Q: What does ωB97M-V/C-PCM//B3LYP-D4 give for H3O⁺-assisted cleavage of the In–O bond by HF in water for the In(OH)2(H2O)-OIn(OH)2(H2O) cluster model of In2O3 (3 more waters included explicitly, 1 mol dm⁻³ etchant with its components already associated, metal first takes up the new ligand) (remark: this method missed its lab check; a structure keeps a stray imaginary mode; includes the metal's uptake of water; the metal may hold too few waters; forms with a further bridge, which can be much lower, were left out)?
A: The G(first intermediate) − G(separated reactants) at 25 °C (intermediate with the bond intact and a new non-water group on the metal) is -188.3 kJ/mol.

Task: estimate the transition-state theory on r2SCAN+rVV10 result for one Br atom on free-standing graphene with a divacancy whose 4 rim atoms each carry one H (remark: not checked against measurements; the atom probably desorbs more easily than it passes; rough, by a factor of ten or more; no tunnelling).
Answer: log_10[k(25 °C)/s⁻¹] for crossing the sheet-penetration barrier from the site where it lands -64.1, log10 k₀ (s⁻¹) for barrier crossing through the sheet from the landing site at 25 °C 11.4, log_10[k(400 °C)/s⁻¹] for crossing the sheet-penetration barrier from the site where it lands -22.0 and log10 k₀ (s⁻¹) for barrier crossing through the sheet from the landing site at 400 °C 11.5

Task: estimate the rev-vdW-DF2 result for the band of the O-H stretch of weakly hydrogen-bonded OH bonded to Si (the lower in wavenumber of 2 such; 2 modes per cell) at the reacting site before the step O-H* + SiMe3(OEt) → O-SiMe2(OEt)* + CH4 on hydroxylated (101) face of α-cristobalite SiO2 with 4.9 OH nm⁻² present as single silanols (1.6 nm² surface cell) (remark: such values missed their lab check in r2SCAN+rVV10).
Answer: harmonic band position averaged over modes with intensities as weights 3539 1/cm

Task: estimate the harmonic transition-state theory on optB88-vdW//rev-vdW-DF2 result for the reaction TaF5* → TaF4* + F* on Si-terminated TaSi2(10-12) precovered with 15.7 Si per nm² (1.53 nm² cell) (remark: the same calculation in rev-vdW-DF2 missed its lab check on clean surfaces' barriers; the layer has a lower arrangement that the search missed; the surface itself rearranges; the layer is metastable).
Answer: log10 of the fraction of gas-phase collisions with the surface that lead to reaction at 300 °C 0.0